DFT results

GGA-PBEsol predicts that a neutral Te-on-Se antisite (site 2 of 2) in CsRbTeSe4 [Cm] (28-atom cell, from the pure elements) has a defect formation energy of 0.22 eV.

SevenNet-l3i5 (machine-learned potential) predicts that neutral Zr_{Ti} (site 1 of 2) in ZrTi3O8 [Cmmm, no. 65] (24-atom cell, from the pure elements) has a defect formation energy of -0.64 eV.

PET-MAD-S 1.6 (machine-learned potential) predicts that neutral Vac_{Al} in GaAlPSb [R3m, no. 160] (under -2.25% of biaxial strain in the (0001) plane (on the ordered crystal's own axes), 28-atom cell, from the pure elements) has a defect formation energy of 1.33 eV.

GGA-PBEsol gives neutral Vac_{O} in GaAlO3 [R3c, no. 161] (40-atom cell, from the pure elements) a defect formation energy of 5.51 eV.